Computed values

crystal & symmetry & system & theory & result \\
\hline
Hf1 Nb1 O4 & Pmmn & +0.5% (001) biaxial strain & PBE & maximum distance from O to its first-shell neighbors 2.069 angstrom; out-of-plane strain ε$_⊥$ for the (001) orientation -0.278 % \\
SnGeSi2O8 & Imm2 & at 10 GPa & PBEsol & maximum distance from O to its first-shell neighbors 1.996 angstrom; volume strain ε$_V$ -3.783 % \\
brookite titanium dioxide & No. 61 & - & PBE & maximum distance from O to its first-shell neighbors 2.093 angstrom \\
SrTiO$_2$Se & No. 25 & pressurized to 5 GPa & LDA & maximum distance from O to its first-shell neighbors 1.915 angstrom; volume strain ε$_V$ -6.553 % \\
SnWO$_5$ & No. 25 & pressurized to 8 GPa & r2SCAN & maximum distance from O to its first-shell neighbors 2.098 angstrom; volume strain ε$_V$ -4.095 % \\
GeSiO4 & Fmmm & at 12 GPa & PBE & maximum distance from O to its first-shell neighbors 1.712 angstrom; volume strain ε$_V$ -9.430 % \\
monoclinic hafnium oxide & No. 14 & (001) in-plane biaxial strain of -0.75% & r2SCAN & maximum distance from O to its first-shell neighbors 2.247 angstrom; out-of-plane strain ε$_⊥$ for the (001) orientation 0.754 % \\
NaH$_4$N$_3$C$_3$O$_4$ & No. 2 & ε_[001] = -1%, uniaxial & PBE+D3(BJ) & maximum distance from O to its first-shell neighbors 1.258 angstrom; mean transverse strain ε$_{trans}$ 0.382 % \\
Na2SeO4 & Fddd & +1.6% uniaxial strain along [001] & PBE & maximum distance from O to its first-shell neighbors 1.676 angstrom; mean transverse strain ε$_{trans}$ -0.372 % \\
InCu3O2 & P2 & +2.4% biaxial strain in the (001) plane & PBE & maximum distance from O to its first-shell neighbors 1.898 angstrom; out-of-plane strain ε$_⊥$ for the (001) orientation -4.079 % \\
In$_2$V$_2$O$_3$S$_3$ & No. 5 & (001) in-plane biaxial strain of +1.6% & PBE & maximum distance from O to its first-shell neighbors 2.148 angstrom; out-of-plane strain ε$_⊥$ for the (001) orientation -1.310 % \\
HfZr$_2$O$_6$ & No. 71 & pressurized to 12 GPa & PBEsol & maximum distance from O to its first-shell neighbors 2.164 angstrom; volume strain ε$_V$ -4.131 % \\
GeSi$_3$O$_8$ & No. 12 & (001) in-plane biaxial strain of -2.4% & PBEsol & maximum distance from O to its first-shell neighbors 1.903 angstrom; out-of-plane strain ε$_⊥$ for the (001) orientation 2.392 % \\
HfZrTi$_2$O$_8$ & No. 6 & ε_[010] = -1.5%, uniaxial & PBEsol & maximum distance from O to its first-shell neighbors 2.251 angstrom; mean transverse strain ε$_{trans}$ 0.375 % \\
HfWO$_5$ & No. 6 & (001) in-plane biaxial strain of -1% & PBEsol & maximum distance from O to its first-shell neighbors 2.128 angstrom; out-of-plane strain ε$_⊥$ for the (001) orientation 0.447 % \\
orthorhombic CrVO4 & Cmcm & - & PBE & maximum distance from O to its first-shell neighbors 2.013 angstrom \\